* Sc2InYN4 (space group C2/m, no. 12): PBEsol mean electron effective mass 0.43 m_e
* Cs2LiIrCl6 (space group Fm-3m, no. 225): HSE06 mean electron effective mass 0.74 m_e
* YAuOS (space group Cmme, no. 67): PBEsol mean electron effective mass 1.19 m_e
* Y2H2SOSe2 (space group Pm): PBEsol (remark: doubtful) mean electron effective mass 0.93 m_e
* Na2CdGeSe4 (space group I-4, no. 82): PBEsol mean electron effective mass 0.21 m_e
* Cs2TeSOF4 (space group Cm, no. 8): HSE06 mean electron effective mass 0.95 m_e
* CuScAl4O8 (space group R3m): PBEsol mean electron effective mass 0.46 m_e
* Ag2AuTlTiO4 (space group P-42m, no. 111): r2SCAN mean electron effective mass 0.67 m_e
* LiAu2SbS4 (space group I-4, no. 82): HSE12s mean electron effective mass 0.19 m_e
* Ba4PbTe5 (space group I4/mmm, no. 139): r2SCAN mean electron effective mass 0.22 m_e
* CsBiS2 (space group R3m): PBEsol+D3(BJ) mean electron effective mass 0.22 m_e
* GaAlS2Se (space group Cm): HSE06 mean electron effective mass 0.26 m_e
* YTlSe3 (space group R3m, no. 160): HLE16 mean electron effective mass 0.25 m_e
* NiCuC4N4 (space group Cmcm): rVV10 (remark: doubtful) mean electron effective mass 1.65 m_e
* GaB2As2Sb (space group P3m1): r2SCAN+rVV10 mean electron effective mass 0.17 m_e
* Ca2Zn3SSe4 (space group R3m): OFR2 mean electron effective mass 0.18 m_e
* CaMg2Se2S (space group Imm2, no. 44): PBEsol (remark: doubtful) mean electron effective mass 0.19 m_e
* Mg3Hg3Se2S4 (space group Cm): PBEsol mean electron effective mass 0.12 m_e
* Sb2S2Se (space group R-3m, no. 166): TASK mean electron effective mass 0.24 m_e
* MgLa2HfO6 (space group R-3, no. 148): PBEsol mean electron effective mass 2.19 m_e
* C4F12P2 (space group P-1): MS0 (remark: doubtful) mean electron effective mass 3.89 m_e
* Rb2CdZnP2 (space group P-6m2): r2SCAN mean electron effective mass 0.10 m_e
* InGa2BP3Sb (space group Amm2, no. 38): r2SCAN mean electron effective mass 0.29 m_e
* Hf2Cl4IBr3 (space group P1, no. 1): GAM mean electron effective mass 2.42 m_e